wz-AlN containing compensating V_cation (2.08% of cation sites) and V_N (2.08% of N sites), no external stress, supercell composition Al₄₇N₄₇ by HSE06 (remark: this method missed its lab check) => calculated band gap (counting any defect levels) 2.46 eV
H-doped ZnO (P63mc, 2.78% of O sites substituted, 1.2×10²¹ cm⁻³), periodic doping, neutral charge state, lattice vectors held at pristine r2SCAN values, 3m symmetry at the dopant, SOC off by r²SCAN (remark: the same calculation in HSE06 missed its lab check; another form is close in energy, and other methods may prefer it) => optical effective mass along the c axis (undoped host, rigid bands, same electron concentration) 0.457 mₑ, conductivity effective mass perpendicular to c (pristine host, rigid-band model, same electron density) 0.477 mₑ
adsorbed HBr on the Si termination of C49-TiSi₂(021) (indexed with a < c < b) by detailed balance with unit sticking on optB88-vdW//rev-vdW-DF2 (remark: the same calculation in rev-vdW-DF2 missed its lab check on binding energies; some starts fell apart, so it may be short-lived) => log10 of the desorption rate constant in s⁻¹ at 200 °C 11.6, log10 of the desorption rate constant in s⁻¹ at 300 °C 12.0, log10 of the desorption rate constant in s⁻¹ at 400 °C 12.3
gas-phase reaction ZnH(OH) → Zn(OH) + H by a collision-limit estimate on ωB97M-V//PBE0-D3(BJ) (remark: not checked against measurements) => upper-limit estimate of log10(k∞ / s⁻¹) at T = 200 °C -21.3, upper-limit estimate of log10(k∞ / s⁻¹) at T = 300 °C -14.7, upper-limit estimate of log10(k∞ / s⁻¹) at T = 400 °C -10.1
monoclinic gallium oxide, Cu replacing Ga, S = 1/2 center of charge -1 and roughly C1 symmetry, on the Ga site coordinated by 6 O at 2.00 Å on average by PBEsol on HSE06 geometries => summed spin population Σρ(Cu) 0.64 electrons, summed spin population Σρ(Ga) 0.01 electrons, summed spin population Σρ(O) 0.34 electrons
(101) surface of α-cristobalite SiO₂ with a single-silanol density of 4.9 nm⁻², N atom (in C4H11NSi; bonded to 2 C and Si; accepting an H bond from O) of the adsorbed product of the step O-SiMe2(NMe2)* + H → O-SiMe(NMe2)(CH2)* + H2 (earlier: SiMe2(NMe2)2 binds at O-H and loses NMe2 as HNMe2), 0.61 nm⁻² coverage by PBEsol ΔSCF on r2SCAN+rVV10 geometries (remark: not checked against measurements; the product may have lower forms) => N 1s core-electron binding energy shift (ΔCEBE) from N with 2 C and one Si as bonded neighbors in an isolated Me2Si(NMe2)2 molecule 0.90 eV
Mo [Im-3m], step along [1-10] on the (110) surface, unreconstructed, one layer high, from the vicinal (5 5 -2) surface with terraces 7.8 Å wide by RPBE on rescaled PBEsol geometries (remark: such dipoles came out smaller than the few measured ones) => dipole moment per step-edge period μ_step (positive for a work function decrease) 0.408 D
M-phase (P21/c) HfO₂ (010) film with 6 layers of metal ions and vacuum on both sides, each face with 2 O exchanged for NH per 26 Å² by r2SCAN+rVV10 (remark: not checked against measurements; sensitive to the arrangement of H; the k-mesh can miss a band edge) => electron affinity from the bulk CBM, averaged over both surfaces 1.24 eV
gas-phase dissociative ionization e⁻ + BH(OMe)2 → B(OMe)2 + H⁺ + 2 e⁻ by ωB97M-V//ωB97X-D3(BJ) (remark: not checked against measurements) => thermodynamic threshold energy at 0 K 18.06 eV
Si dangling bond (backed by three O) with added H near the interface of nitrided SiO2 on Si0.75Ge0.25(110) strained to Si, 6.1 Å from interface 1 on the amorphous SiO₂ side by r²SCAN (remark: one site in one model; a lower structure may be missing; the same calculation in HSE06 missed its lab check) => binding energy (positive if bound) relative to interstitial H 5.3 Å into the amorphous SiO2 (Fermi level at the VBM of Si0.75Ge0.25) 3.07 eV, binding energy (positive if bound) relative to interstitial H 5.3 Å into the amorphous SiO2 (Fermi level at mid-gap of Si0.75Ge0.25) 3.31 eV, binding energy (positive if bound) relative to interstitial H 5.3 Å into the amorphous SiO2 (Fermi level at the CBM of Si0.75Ge0.25) 3.03 eV
rhodium aluminide [Pm-3m], isolated [110] wire in vacuum, 1.83 nm in diameter,, 84 atoms per unit cell, composition Al₄₂Rh₄₂ by PBEsol on rescaled r2SCAN geometries (remark: not checked against measurements) => excess energy with respect to bulk at 0 K 0.464 eV atom⁻¹, excess energy per unit nominal surface area at 0 K 2.59 J/m²
AlMe2Cl adsorbed on bare amorphous InGaZnO4, coverage 0.86 per nm², reacted: split into AlCH3Cl (on O) and CH3 (on O), 1 Al-C bond opened by RPBE-D3//r2SCAN+rVV10 (remark: not checked against measurements; one small patch, and a learned potential made the glass; counts from the monomer, though the vapour can be largely dimers; other products may be lower) => energy change on reactive adsorption of the gas-phase molecule (negative if exothermic) -3.46 eV
SiC [F-43m], Ti on Si's site at the antiphase boundary on (110), after sliding sideways from the ideal structure, charge 0 by PBEsol on r2SCAN geometries (remark: not checked against measurements; the reference site may not be converged) => E_seg at the site nearest the fault plane, negative for binding 0.332 eV, ΔE_seg (most favorable site near the fault, negative = segregation favored) -0.368 eV
bare, unpassivated (100) TiN, O atom (in C5H2F5O2; bonded to C, and to Ti of the surface; accepting an H bond from O) of reacted hexafluoroacetylacetone (enol) (split into C5H2F5O2 (on Ti) and F (on Ti)), 0.86 nm⁻² coverage by r2SCAN ΔSCF on r2SCAN+rVV10 geometries (remark: its lab check passed, but had no case like this; other products may be lower) => O 1s core-level binding energy (CLBE, Fermi-level reference, aligned to one measured peak) 532.05 eV
Al(Me-amd)(CH3)2 adsorbed on Ru(10-11), Me-amd: N,N'-dimethylacetamidinate by r2SCAN+rVV10//rev-vdW-DF2 (remark: the same calculation in rev-vdW-DF2 missed its lab check; some starts fell apart, so it may be short-lived) => E_ads (negative if bound) -3.62 eV, ΔEf [Al(s), CH₄(g), NH₃(g), H₂(g) reference] 1.64 eV
threefold-coordinated Si atom with one dangling bond and three Si neighbours, near the interface between Si₂N₂O and Si(001), 1.0 Å into the Si from interface 2, total charge 0, reaction: Si-H → bare Si + H on a nearby anion by HISS (remark: one path at one site in one model; the same calculation in HSE06 missed its lab check) => forward barrier height 2.83 eV, Ea,rev 1.34 eV, energy change of the reaction (products minus reactants) 1.49 eV
bare (001) face of TiSi₂ in the C54 structure versus a-SiO₂ with an areal OH density of 4.1 nm⁻², initial uptake of HfCl4 after the inhibitor butanethiol (100 Pa; a full layer wherever it stays), precursor supplied at 10 Pa by transition-state theory on optB88-vdW//r2SCAN+rVV10 (no better than guessing on published processes) (remark: r2SCAN+rVV10 missed its lab check on sticking probabilities; first steps on ideal surfaces, not a film's selectivity; one patch of a glass that a learned potential made; the limits are for a further step that takes 1 s or no time; the slab has a lower form; this approach missed its lab check on selectivity; uptake on TiSi2(001) is rough) => lower bound of log10 of the TiSi₂(001)-to-SiO₂ uptake-rate ratio at 150 °C -34.1, lower bound of log10 of the TiSi₂(001)-to-SiO₂ uptake-rate ratio at 250 °C -31.0, lower bound of log10 of the TiSi₂(001)-to-SiO₂ uptake-rate ratio at 350 °C -28.8, upper bound on log10(r_TiSi₂(001)/r_SiO₂) at 150 °C -30.3, upper bound on log10(r_TiSi₂(001)/r_SiO₂) at 250 °C -25.4, upper bound on log10(r_TiSi₂(001)/r_SiO₂) at 350 °C -22.0
gallium zinc oxide (amorphous, 1 Ga per 1 Zn), H atom (of a hydroxyl; nearest O at 0.972 and 2.28 Å; its O has Ga at 1.87 Å (which has 4 O), Ga at 2.06 Å (5 O)) at interstitial H (charge +1; as a hydroxyl; nearest metals Ga at 2.4 Å, Ga at 2.4 Å, Ga at 2.9 Å, Ga at 3.1 Å and Ga at 3.7 Å) by LAK on r2SCAN geometries (remark: such values missed their lab check, which had only other elements; a learned potential made the glass) => ²H C_Q 0.278 MHz, η (EFG) 0.10
B–La pair (neutral atoms, isolated), pair energy minus the sum of the isolated-atom energies, lowest state found by scalar-relativistic MP2 (remark: not checked against measurements; less sure, as one determinant describes the pair poorly) => interaction potential at an internuclear distance of 0.5 Å 603.1 eV
Hf in place of one Rh atom 0.5 Å below the Si-terminated MnP-type RhSi(011) surface, axes b < a < c by rev-vdW-DF2 => height of the hafnium atom over the uppermost atoms of the pristine surface 0.09 angstrom, Hf displacement from the ideal lattice site 0.67 angstrom, closest hafnium–silicon contact distance 2.59 angstrom, closest hafnium–rhodium contact distance 2.69 angstrom, q_Bader(Hf) 1.36 e, maximum displacement of the host atoms 0.26 angstrom
TS(Ir(CH₂CHCH₂)(CO)₂ + HCl → IrH(CH₂CHCH₂)Cl(CO)₂, gas-phase oxidative addition), on the S = 0 spin surface by ωB97X-D3(BJ) => absolute frequency of the imaginary mode 612 1/cm, Hirshfeld partial charge summed over the first reactant's atoms 0.15 e
AlFI₂* → AlFI* + I* on Al/Ni-terminated NiAl(110) by harmonic transition-state theory on optB88-vdW//rev-vdW-DF2 (remark: the same calculation in rev-vdW-DF2 missed its lab check on barriers) => log10(k_rev/s⁻¹) at 300 °C, per site at unit coverages 10.8, log₁₀ of the surface reaction probability per collision from the gas phase at 300 °C 0.0
hydroxylated anatase TiO2(001), with 4.7 terminal OH per nm², C atom (in C6H19N2Si, which has no bond to the surface; bonded to 3 H and Si; C-Si 1.86 Å) of reacted SiMe2(NMe2)2 (turned into C6H19N2Si (with H from the slab, with no bond to the surface)), coverage 0.78 per nm² by r2SCAN+rVV10 (remark: the real surface's full reconstruction is left out; other products may be lower) => length of the C–H bond 1.09 angstrom, height h above the top non-H atom of the adsorbate-free slab 4.9 angstrom
an O vacancy holding one H in amorphous In-Sn-Zn oxide (In:Sn:Zn = 3:1:2), mean over sites, Fermi level at the conduction band minimum, against ½O2 and ½H2 by r²SCAN (remark: a learned potential made the glass; not checked against measurements; some of its traps are shallow in r2SCAN, and may ionise in a larger cell) => formation energy of the defect in the -1 charge state 4.98 eV